First-principles data

[transition-state theory on rev-vdW-DF2//r²SCAN+rVV10] Si(100) 2×1 with both atoms of every dimer bearing one H, etch step (*Si)SiCl3 → *SiCl + SiCl2(g) (SiCl2 leaving; once the site has reacted with 2 HCl), 1.18 nm² supercell (remark: r2SCAN+rVV10 missed its lab check on barriers; the products lie above the transition state): log10(k/s⁻¹) for barrier crossing at 25 °C = -10.4, log10(k/s⁻¹) for barrier crossing at 250 °C = -0.1, log10(k/s⁻¹) for barrier crossing at 600 °C = 5.4
[transition-state theory on ωB97M-V//r²SCAN+rVV10 with a CCSD(T) cluster correction] hydroxylated α-cristobalite SiO2(101) with 4.9 single silanols per nm², reaction O-Si(nPr)(OMe)2* + H2O + H2O → O-Si(nPr)(OH)(OMe)* + MeOH + H2O (co-reactant's ligand exchange; following O-H* + Si(nPr)(OMe)3 → O-Si(nPr)(OMe)2* + MeOH; the grafted Si is bonded to one O of the surface), 1.63 nm² supercell (remark: r2SCAN+rVV10 missed its lab check on barriers): common logarithm of the rate constant in s⁻¹ for the adsorbed reactant to cross the barrier at 100 °C = -6.9, common logarithm of the rate constant in s⁻¹ for the adsorbed reactant to cross the barrier at 200 °C = -3.0, common logarithm of the rate constant in s⁻¹ for the adsorbed reactant to cross the barrier at 300 °C = -0.5, common logarithm of the rate constant in s⁻¹ for the adsorbed reactant to cross the barrier at 400 °C = 1.3